When a C atom (in C11H10Co2O5; bonded to O and Co; one of 5 alike) of the adsorbed product of the step CCTBA → CO* + C11H10Co2O5* (CCTBA dissociates at its Co-C bond) on bare α-Al2O3(0001) (coverage 0.73 per nm²) is calculated with r²SCAN+rVV10 (remark: the product may have lower forms), the length of the C–O bond is 1.15 Å, the length of the C–Co bond is 1.76 Å and the height above the topmost non-hydrogen atom of the adsorbate-free surface is 2.8 Å.

When a C atom (bonded to O and Co, and to N of the surface) of intact adsorbed CoCp(CO)2 on bare, unpassivated (10-10) GaN (1.01 nm⁻² coverage) is calculated with r²SCAN+rVV10, the length of the C–O bond is 1.26 Å, the length of the C–Co bond is 1.93 Å, the C(adsorbate)-N(surface) bond distance is 1.38 Å and the height above the topmost non-hydrogen atom of the adsorbate-free surface is 1.2 Å.

We ran r²SCAN on F incorporated on the O sublattice adjacent to C incorporated on the O sublattice in bixbyite indium sesquioxide [Ia-3] (charge state +1, C1 symmetry) and found that its carbon–oxygen bond distance in the defect center is 1.577 Å, its mean F–In distance (defect F to 2 In neighbours) is 2.202 Å and its total spin magnetic moment is 0 μ_B.

We ran r²SCAN+rVV10 on a C atom (in C5HF6O2; bonded to O and 2 C; one of 2 alike) of reacted hexafluoroacetylacetone (enol) (split into C5HF6O2 (on Hf) and H (on O)) on hydroxylated m-HfO₂(-111) termination (per nm²: 2.3 terminal OH, 2.3 μ-OH, 2.3 H₂O) (0.76 nm⁻² coverage) (remark: other products may be lower) and found that its length of the C–O bond is 1.24 Å, its shortest C–C bond length is 1.41 Å, its maximum bond distance r_max(C–C) is 1.54 Å and its height above the topmost non-hydrogen atom of the adsorbate-free surface is 2.0 Å.

We ran PBEsol at r²SCAN's lattice on Sr incorporated on the Zr sublattice adjacent to C incorporated on the O sublattice in monoclinic zirconium oxide [P2₁/c] (charge state -2, 4-fold coordinated O site, C1 symmetry) (remark: the structure may be metastable in r2SCAN) and found that its carbon–oxygen bond distance in the defect center is 1.523 Å.

We ran r²SCAN+rVV10 on a C atom (in C4CoO4; bonded to O and Co; one of 2 alike) of reacted Co2(CO)8 (split into 2 × C4CoO4 (on Cu)) on Cu(111) (clean surface) (1.14 nm⁻² coverage) (remark: other products may be lower) and found that its length of the C–O bond is 1.14 Å, its length of the C–Co bond is 1.74 Å and its height above the topmost non-hydrogen atom of the adsorbate-free surface is 3.9 Å.